With TASK, we obtain for oxygen vacancy with incorporated selenium near the interface between amorphous SiO₂ and the amorphous InGaZnO₄ beneath it (within non-crystalline InGaZnO₄, 1.3 Å from interface no. 1) (remark: one site in one model; a metastable level in HSE06; the passivant doesn't stay bonded at the defect; includes a wider rearrangement of the stack; an unsure charge correction; the same calculation in HSE06 missed its lab check) a thermodynamic transition level ε(+6/+5) relative to the valence band maximum of amorphous InGaZnO₄ of 1.17 eV.